Calculated properties

rev-vdW-DF2 gives Br in place of one Si atom in the top plane of the Ni/Si-terminated NiSi(010) surface (axes b < a < c, Br relaxes off the site) a perpendicular height of bromine measured from the outermost atoms of the clean surface of 1.59 Å, a displacement Δr of Br from its nominal lattice site of 1.82 Å, a Br–Ni nearest-neighbour distance of 2.35 Å, a Br Bader charge of -0.40 e and a maximum displacement of the host atoms of 0.11 Å.

rev-vdW-DF2 predicts that substitutional Br at the Zr site 4.6 Å below the Si-terminated ZrSi2(021) surface (axes c < a < b, Br relaxes off the site) (remark: a host atom moved far off its site) has a perpendicular height of bromine measured from the outermost atoms of the clean surface of -3.59 Å, a displacement Δr of Br from its nominal lattice site of 1.11 Å, a Br–Si nearest-neighbour distance of 2.55 Å, a Br Bader charge of -0.57 e and a maximum displacement of the host atoms of 1.24 Å.

rev-vdW-DF2 gives Br-substituted RhAl(110) (one Al replaced in the terminating Al/Rh plane) (structural relaxation displaces bromine from the site) a perpendicular height of bromine measured from the outermost atoms of the clean surface of 1.42 Å, a displacement Δr of Br from its nominal lattice site of 1.75 Å, a Br–Al nearest-neighbour distance of 2.53 Å, a Br–Rh nearest-neighbour distance of 2.71 Å, a Br Bader charge of -0.51 e and a maximum displacement of the host atoms of 0.13 Å.

rev-vdW-DF2 predicts that Si-terminated tetragonal WSi2(112) with Br substituted for one first-layer Si atom (structural relaxation displaces bromine from the site) has a perpendicular height of bromine measured from the outermost atoms of the clean surface of 1.15 Å, a displacement Δr of Br from its nominal lattice site of 1.61 Å, a Br–W nearest-neighbour distance of 2.58 Å, a Br Bader charge of -0.49 e and a maximum displacement of the host atoms of 0.32 Å.

rev-vdW-DF2 gives bromine replacing one host atom in the outermost plane of the palladium (111) surface (structural relaxation displaces bromine from the site) a perpendicular height of bromine measured from the outermost atoms of the clean surface of 1.13 Å, a displacement Δr of Br from its nominal lattice site of 1.30 Å, a Br–Pd nearest-neighbour distance of 2.50 Å, a Br Bader charge of -0.22 e and a maximum displacement of the host atoms of 0.11 Å.

rev-vdW-DF2 gives substitutional Br at the Mo site 5.0 Å below the Si-terminated (112) surface of tetragonal MoSi2 (remark: metastable, as a structure with a displaced host atom lies lower) a perpendicular height of bromine measured from the outermost atoms of the clean surface of -4.86 Å, a displacement Δr of Br from its nominal lattice site of 0.74 Å, a Br–Si nearest-neighbour distance of 2.40 Å, a Br–Mo nearest-neighbour distance of 2.63 Å, a Br Bader charge of -0.74 e and a maximum displacement of the host atoms of 0.38 Å.

rev-vdW-DF2 predicts that substitutional Br at a site 2.2 Å below the Ir(111) surface has a perpendicular height of bromine measured from the outermost atoms of the clean surface of -1.71 Å, a displacement Δr of Br from its nominal lattice site of 0.48 Å, a Br–Ir nearest-neighbour distance of 2.51 Å, a Br Bader charge of 0.10 e and a maximum displacement of the host atoms of 0.19 Å.

rev-vdW-DF2 predicts that one Br atom filling a single Co vacancy 4.1 Å beneath the Al/Co-terminated (110) facet of CoAl has a perpendicular height of bromine measured from the outermost atoms of the clean surface of -3.78 Å, a displacement Δr of Br from its nominal lattice site of 0.38 Å, a Br–Al nearest-neighbour distance of 2.51 Å, a Br–Co nearest-neighbour distance of 2.62 Å, a Br Bader charge of -1.10 e and a maximum displacement of the host atoms of 0.42 Å.